Simulation summary

When HI on Si(111) terminated by one H atom per surface Si atom (coverage 0.87 per nm², intact) is calculated with r2SCAN+rVV10, the shortest nonbonded H···H distance between adsorbate and surface is 2.01 Å and the largest change in d(I–H) from the free to the adsorbed molecule is 0.007 Å.
We ran r2SCAN+rVV10 on SiMe3(OMe) adsorbed on TiN(111), with a full layer of NH in the places of the next N (coverage 1.08 per nm², intact) (remark: an idealized termination) and found that its shortest nonbonded H···H distance between adsorbate and surface is 2.04 Å.